First-principles data

At the DD-RSH-CAM level, the Sn_Si defect in stannite-type Cu2ZnSiTe4 (1 out of 4) shows a calculated maximum gap around the Fermi energy of 0.930 eV and a calculated gap between the highest occupied and lowest unoccupied levels of 0.930 eV. Experimentally, undoped Cu2ZnSiTe4 (stannite, I-42m) has a band gap of 1.47 eV (300 K, direct). According to DFT (PBEsol), the P_S defect in rhombohedral NaHS (sodium hydrosulfide) (space group #160) (1 out of 12) has a calculated maximum gap around the Fermi energy of 2.278 eV and a calculated gap between the highest occupied and lowest unoccupied levels of 0.000 eV. At the RS-DDH level, triclinic Cd6 Pb2 Se5 Te3 (space group #1) shows a calculated maximum gap around the Fermi energy of 1.487 eV and a calculated gap between the highest occupied and lowest unoccupied levels of 1.487 eV. At the rMS-RPBEl level, the neutral Ca_i defect in orthorhombic Ba1 Ca1 S3 Zn1 (space group #63) (supercell of 36 atoms) shows a calculated maximum gap around the Fermi energy of 2.379 eV and a calculated gap between the highest occupied and lowest unoccupied levels of 0.000 eV. According to DD-PBE0, the Sc_La defect in monoclinic La1 O6 Sr2 Ta1 (space group #14) (1 out of 4) has a calculated maximum gap around the Fermi energy of 5.776 eV and a calculated gap between the highest occupied and lowest unoccupied levels of 5.776 eV. According to GW (G0W0 from r²SCAN), rhombohedral Al6 As3 In1 P4 (space group #160) has a calculated maximum gap around the Fermi energy of 1.774 eV and a calculated gap between the highest occupied and lowest unoccupied levels of 1.774 eV. At the hybrid DFT (HSE06) level, the C_O defect in rhombohedral Ge1 La2 Mg1 O6 (space group #148) (16.7% C doping) shows a calculated maximum gap around the Fermi energy of 1.060 eV, a calculated gap between the highest occupied and lowest unoccupied levels of 1.007 eV and a total spin moment ms of the cell of 2 μB. According to r²SCANh, GeS2 (space group I-42d) has a calculated maximum gap around the Fermi energy of 3.728 eV and a calculated gap between the highest occupied and lowest unoccupied levels of 3.728 eV. In the lab, GeS2 (amorphous) shows an optical gap of 3.07 eV (298 K, Tauc gap).